Formula	Space group	System	Functional	Remark	Result
molybdenum (Mo)	Im-3m	iron on the molybdenum sublattice at the γ_us configuration for (112) slip by 1/2[11-1]	RPBE on r2SCAN geometries	not checked against measurements	E_seg at the site nearest the fault plane, negative for binding -0.435 eV
ruthenium aluminide (RuAl)	Pm-3m	Mo_Ru at the unstable stacking fault (USF) of the [001](110) slip system	RPBE on r2SCAN geometries	not checked against measurements; the straight path's top, though a path that relaxes sideways is lower	E_seg at the site nearest the fault plane, negative for binding -0.332 eV
Cu substituting for one Si atom at a depth of 0.6 Å in Co/Si-terminated CoSi(100)	-	-	BEEF-vdW on rescaled rev-vdW-DF2 geometries	the same calculation in rev-vdW-DF2 missed its lab check on pure metals	solute segregation energy (zero at the corresponding site 4.4 Å deep, negative where this site is more stable) -0.17 eV
cadmium sulfide (CdS)	P6_3mc	Al replacing Cd at the I_2 fault, (0001) plane,, defect charge of +1	r2SCAN meta-GGA	not checked against measurements	dopant segregation energy at the site closest to the fault plane, taken from the side of the polar fault with the lower dopant energy, negative values meaning segregation is favored 0.039 eV; dopant segregation energy at the most favorable site near the fault, taken from the side of the polar fault with the lower dopant energy, negative values meaning segregation is favored 0.001 eV
silicon carbide (SiC)	F-43m	substitutional As on the C sublattice at an anti-phase boundary on (110), with an in-plane translation away from the ideal structure, q = +1	PBEsol on r2SCAN geometries	not checked against measurements; the reference site may not be converged	E_seg at the site nearest the fault plane, negative for binding -1.328 eV
GaSb	F-43m	Mg on Ga's site at the coherent twin boundary on (111), a rotation twin, charge -1	HSE06 on r2SCAN geometries	not checked against measurements	dopant segregation energy at the site closest to the fault plane, taken from the side of the polar fault with the lower dopant energy, negative values meaning segregation is favored -0.012 eV
Rh	Fm-3m	Co on Rh's site at the top of the slip by 1/6[11-2] on (111)	PBEsol on r2SCAN geometries	not checked against measurements	E_seg at the site nearest the fault plane, negative for binding -0.025 eV
gallium arsenide (GaAs)	F-43m	substitutional Si on the Ga site at the (111) intrinsic stacking fault, defect charge of +1	HSE06 on r2SCAN geometries (VASP)	not checked against measurements; uncertain by about 0.005 eV from the potential step across the fault	dopant segregation energy at the site closest to the fault plane, taken from the side of the polar fault with the lower dopant energy, negative values meaning segregation is favored -0.004 eV; dopant segregation energy at the most favorable site near the fault, taken from the side of the polar fault with the lower dopant energy, negative values meaning segregation is favored -0.013 eV
aluminum nitride (AlN)	P6_3mc	Te_N at the (10-10) IDB* inversion domain boundary, defect charge of +1	HSE06 on r2SCAN geometries	not checked against measurements	E_seg at the site nearest the fault plane, negative for binding 0.192 eV; segregation energy at the lowest-energy site near the fault (negative = bound) -0.112 eV
zinc telluride (ZnTe)	F-43m	F solute atom at an Te lattice site, coherent TB on (111),, ortho-twin, in the +1 charge state	r2SCAN meta-GGA	not checked against measurements	dopant segregation energy at the site closest to the fault plane, taken from the side of the polar fault with the lower dopant energy, negative values meaning segregation is favored -0.011 eV
copper (Cu)	Fm-3m	calcium on the copper sublattice at the γ_us configuration for (110) slip by 1/2[1-10]	r2SCAN meta-GGA	not checked against measurements	E_seg at the site nearest the fault plane, negative for binding -0.615 eV
carbon (C)	Fd-3m	substitutional B on the C site at the (111) intrinsic stacking fault, defect charge of -1	PBEsol on rescaled r2SCAN geometries (VASP)	not checked against measurements	E_seg at the site nearest the fault plane, negative for binding -0.104 eV
aluminum (Al)	Fm-3m	Ca solute atom at an Al lattice site, coherent TB on (111),	PBEsol on rescaled r2SCAN geometries (VASP)	not checked against measurements; the reference site may not be converged	E_seg at the site nearest the fault plane, negative for binding -0.041 eV; segregation energy at the lowest-energy site near the fault (negative = bound) -0.118 eV
C substituting for one Si atom at a depth of 2.1 Å in Sc-terminated ScSi(010)	-	axes c < a < b	RPBE on rescaled rev-vdW-DF2 geometries	the same calculation in rev-vdW-DF2 missed its lab check on pure metals; reference state: run without spin, though it may be magnetic	solute segregation energy (zero at the corresponding site 5.4 Å deep, negative where this site is more stable) 0.01 eV
Au	Fm-3m	Co on Au's site at the intrinsic stacking fault on (111)	r2SCAN meta-GGA	not checked against measurements	E_seg at the site nearest the fault plane, negative for binding 0.069 eV; segregation energy at the lowest-energy site near the fault (negative = bound) 0.002 eV
indium antimonide (InSb)	F-43m	hydrogen interstitial at an intrinsic-type stacking fault with (111) fault plane, defect charge of +1	HSE06 on r2SCAN geometries	not checked against measurements; the cell has little or no gap	minimum segregation energy over sites in the planar fault, for the side of the polar fault on which the defect has the lower energy, negative if bound to the fault -0.035 eV
WSi2	I4/mmm	S on Si's site at the stacking fault on (110), with a shift of 1/4[1-11]	r2SCAN meta-GGA	not checked against measurements	E_seg at the site nearest the fault plane, negative for binding 0.390 eV; segregation energy at the lowest-energy site near the fault (negative = bound) 0.020 eV
germanium (Ge)	Fd-3m	Hf substituting for Ge at an extrinsic stacking fault (ESF) on (111), defect charge of 0	PBEsol on rescaled r2SCAN geometries (VASP)	not checked against measurements	E_seg at the site nearest the fault plane, negative for binding -0.107 eV; segregation energy at the lowest-energy site near the fault (negative = bound) -0.160 eV
GaN	P63mc	Sc on Ga's site at the prismatic stacking fault on (11-20), with a shift of 1/2[1-101], charge 0	r2SCAN meta-GGA	not checked against measurements	E_seg at the site nearest the fault plane, negative for binding -0.181 eV
indium arsenide (InAs)	F-43m	C solute atom at an As lattice site, coherent TB on (111),, ortho-twin, in the -1 charge state	r2SCAN meta-GGA	not checked against measurements	dopant segregation energy at the site closest to the fault plane, taken from the side of the polar fault with the lower dopant energy, negative values meaning segregation is favored 0.031 eV; dopant segregation energy at the most favorable site near the fault, taken from the side of the polar fault with the lower dopant energy, negative values meaning segregation is favored 0.011 eV
ZnO	P63mc	Na on Zn's site at the I2 stacking fault on (0001), charge -1	HSE06 on r2SCAN geometries	not checked against measurements	dopant segregation energy at the site closest to the fault plane, taken from the side of the polar fault with the lower dopant energy, negative values meaning segregation is favored 0.059 eV; dopant segregation energy at the most favorable site near the fault, taken from the side of the polar fault with the lower dopant energy, negative values meaning segregation is favored 0.007 eV
ruthenium (Ru)	P6_3/mmc	W solute atom at an Ru lattice site, coherent TB on (10-11),	r2SCAN meta-GGA	not checked against measurements	E_seg at the tighter in-plane site of the fault, negative for binding 0.114 eV; segregation energy at the lowest-energy site near the fault (negative = bound) -0.189 eV
nickel monoaluminide (NiAl)	Pm-3m	substitutional Mn on the Al sublattice at an anti-phase boundary on (110), fault vector 1/2[1-11], slid laterally off the ideal configuration	PBEsol on r2SCAN geometries	not checked against measurements	E_seg at the site nearest the fault plane, negative for binding -0.080 eV
BN	F-43m	Fe on B's site at the coherent twin boundary on (111), a rotation twin, charge 0	HSE06 on r2SCAN geometries	not checked against measurements; the reference site may not be converged; the guest's magnetic state differs between sites; this method finds another magnetic state	E_seg at the site nearest the fault plane, negative for binding -0.332 eV; segregation energy at the lowest-energy site near the fault (negative = bound) -0.413 eV